With AM05, we obtain for spinel In2CdO4 (space group Fd-3m, cubic) (+2.4% biaxial strain in the (001) plane, other dimensions held) (remark: doubtful) a hole effective mass (harmonic mean over directions) of 3.342 mₑ. With GGA-PBEsol, we obtain for hexagonal YBe2N2Cl (space group P-6m2, hexagonal) (remark: doubtful) a hole effective mass (harmonic mean over directions) of 1.182 mₑ. Calculations on trigonal AgNaCl2 (space group P3m1, trigonal) with GGA-PBE (remark: doubtful) yield a hole effective mass (harmonic mean over directions) of 1.554 mₑ. Calculations on GeSiN2O (space group Cc) with rev-vdW-DF2 (remark: doubtful) yield a hole effective mass (harmonic mean over directions) of 2.342 mₑ. With GFN1-xTB (tight binding), we obtain for trigonal GeC5 (space group P3m1, trigonal) (+2.4% biaxial strain in the (0001) plane) a hole effective mass (harmonic mean over directions) of 0.701 mₑ, an E_strain of 18.99 meV atom⁻¹ and a mean in-plane stress (negative in compression) of 15.99 GPa. With mBJ, we obtain for rhombohedral HfAl2SrO6 (space group R32, rhombohedral) (at 16 GPa) (remark: doubtful) a hole effective mass (harmonic mean over directions) of 1.883 mₑ. In the lab, unstrained ZnS (phase not stated) shows a hole mass of 0.58 m_e (300 K, zincblende and wurtzite not distinguished). With GLLB-SC, we obtain for 8H-ZnS (-2% biaxial strain in the (0001) plane) a hole effective mass (harmonic mean over directions) of 0.480 mₑ. Calculations on MoW3S8 (space group Imm2) (-1.6% biaxial strain in the (001) plane) with optB88-vdW yield a hole effective mass (harmonic mean over directions) of 0.609 mₑ. Calculations on monoclinic PbSi2N4 (space group Cc, monoclinic) with GGA-PBE yield a hole effective mass (harmonic mean over directions) of 1.273 mₑ. With rev-vdW-DF2, we obtain for β-P4S5 (+1.8% shear strain between [100] and [010]) (remark: doubtful) a hole effective mass (harmonic mean over directions) of 1.732 mₑ. Calculations on trigonal Al4PAsSb2 (space group P3m1, trigonal) with GGA-PBEsol (remark: doubtful: the gap is so narrow that the bands may be inverted) yield a hole effective mass (harmonic mean over directions) of 0.258 mₑ. With GGA-PBEsol, we obtain for tetragonal ZnCdMg6O8 (space group P4/mmm, tetragonal) (+2% uniaxial strain along [001]) (remark: doubtful) a hole effective mass (harmonic mean over directions) of 0.623 mₑ. With DFT-LDA, we obtain for hexagonal Ca3SeTe2 (space group P-6m2, hexagonal) a hole effective mass (harmonic mean over directions) of 0.428 mₑ. Calculations on trigonal Sn2ZrSiO8 (space group P3m1, trigonal) (on the lattice of TiSn2SiO8) with GGA-PBEsol yield a hole effective mass (harmonic mean over directions) of 3.736 mₑ. Calculations on rhombohedral ordered Ge0.2Si0.8C (space group R3m, rhombohedral) with GFN1-xTB (tight binding) yield a hole effective mass (harmonic mean over directions) of 0.915 mₑ, a Hill shear modulus of 130.8 GPa, a Hill-averaged Young's modulus of 321.2 GPa, a νH of 0.228 and an empirical-model Hv of 19.75 GPa. With DFT-LDA, we obtain for tetragonal ordered Zr0.25Ti0.75O2 (space group P-4m2, tetragonal) (remark: doubtful) a hole effective mass (harmonic mean over directions) of 1.868 mₑ. Calculations on cubic TiHfPb2O6 (space group Fm-3m, cubic) (+2% biaxial strain in the (001) plane) with r²SCAN yield a hole effective mass (harmonic mean over directions) of 0.456 mₑ, an E_strain of 10.80 meV atom⁻¹ and a mean in-plane stress (negative in compression) of 6.658 GPa. With LAK, we obtain for orthorhombic Sn2AlLiO6 (space group Pmm2, orthorhombic) a hole effective mass (harmonic mean over directions) of 2.321 mₑ. With DFT-LDA, we obtain for AuBiTe2O8 (space group P2) a hole effective mass (harmonic mean over directions) of 2.677 mₑ. Calculations on tetragonal ordered Ge0.25Sn0.75O (space group P4mm, tetragonal) with vdW-DF-cx yield a hole effective mass (harmonic mean over directions) of 1.712 mₑ. Calculations on trigonal Ga3InSe3S (space group P3m1, trigonal) (at 3 GPa) with PBE+D3 yield a hole effective mass (harmonic mean over directions) of 0.217 mₑ. Calculations on orthorhombic Zr2PbSrO6 (space group Pmm2, orthorhombic) (-1.6% biaxial strain in the (010) plane) with DFT-LDA (remark: doubtful) yield a hole effective mass (harmonic mean over directions) of 1.732 mₑ. Calculations on zincblende Si0.5Ge0.5 with GGA-PBEsol yield a hole effective mass (harmonic mean over directions) of 0.147 mₑ, a Hill shear modulus of 57.49 GPa, a Hill-averaged Young's modulus of 139.4 GPa, an elastic stiffness coefficient c11 of 138.2 GPa and an elastic stiffness coefficient c12 of 52.29 GPa. Calculations on monoclinic Al3GaPAs3 (space group Cm, monoclinic) with SCAN yield a hole effective mass (harmonic mean over directions) of 0.240 mₑ.